[r2SCAN+rVV10] hafnium zirconium oxide Hf₇ZrO₁₆ [#119], (103) surface plane: γ_surf = 1.9 J/m^2
[DFT (r2SCAN)] Ho3Co2Al5 [P4/mbm], (110) surface: γ_surf = 1.5 J/m^2
[DFT (r2SCAN)] iron platinum nitride Fe₇PtN₂ [#123], (112) surface plane: γ_surf = 2.0 J/m^2
[DFT (r2SCAN)] K₂Sr₂Si₂O₇ (202̄1) [#162]: γ_surf = 0.8 J/m^2
[DFT (r2SCAN)] scandium zirconium nitride Sc₃ZrN₃ [#12], (102) surface plane: γ_surf = 1.5 J/m^2
[r2SCAN+rVV10] rubidium praseodymium telluride RbPrTe₄ [#125], (001) surface plane: γ_surf = 0.3 J/m^2
[DFT (r2SCAN)] TaRu2 [Pnma], (103) surface: γ_surf = 3.0 J/m^2
[DFT (r2SCAN)] Ta2NbC2 [C2/c], (10-1) surface: γ_surf = 2.3 J/m^2
[DFT (r2SCAN)] lanthanum zinc rhodium sulfide La₃ZnRhS₇ [#173], (101̄0) surface plane: γ_surf = 0.7 J/m^2
[DFT (r2SCAN)] AgCd₂BS₄ (110) [#31]: γ_surf = 0.3 J/m^2
[DFT (PBEsol)] Na-Sr-Ag compound Na₂Sr₂Ag₁₅ [#166], (011̄1) surface plane: γ_surf = 0.8 J/m^2
[DFT (r2SCAN)] Hf-Ru-Ga compound HfRuGa [#189], (112̄0) surface plane: γ_surf = 2.4 J/m^2
[DFT (r2SCAN)] lithium strontium zinc silicide Li₂SrZn₂Si₂ [#166], (0001) surface plane: γ_surf = 0.4 J/m^2
[DFT (r2SCAN)] elpasolite Rb₂KInF₆ (210) (remark: perhaps lowered by a distortion): γ_surf = 0.4 J/m^2
[DFT (r2SCAN)] Ba₂P₇Cl (102) [#11]: γ_surf = 0.3 J/m^2
[DFT (r2SCAN)] lanthanum nickel copper antimonide La₂Ni₄CuSb₃ [#115], (113) surface plane, no spin: γ_surf = 1.1 J/m^2
[DFT (r2SCAN)] calcium nickel silicide CaNi₅Si₂ [#71], (001) surface plane, no spin: γ_surf = 1.8 J/m^2
[DFT (r2SCAN)] LiSc2O3 [Cmmm], (001) surface: γ_surf = 1.1 J/m^2
[DFT (r2SCAN)] scandium tin nitride Sc₃SnN₂ [#194], (101̄1) surface plane: γ_surf = 1.5 J/m^2
[DFT (r2SCAN)] dysprosium aluminum germanide DyAl₂Ge₂ [#164], (101̄2) surface plane: γ_surf = 0.7 J/m^2
[DFT (r2SCAN)] Lu2Co12P7 [P-6], (10-10) surface: γ_surf = 1.9 J/m^2
[DFT (PBEsol)] Sr-Ni-In compound SrNiIn₄ [#63], (112) surface plane, no spin: γ_surf = 0.8 J/m^2
[DFT (r2SCAN)] YSbTe (102) [#62] (remark: may be polar): γ_surf = 0.6 J/m^2
[DFT (r2SCAN)] Fe2Ni5 [C2/c], (31-2) surface: γ_surf = 2.3 J/m^2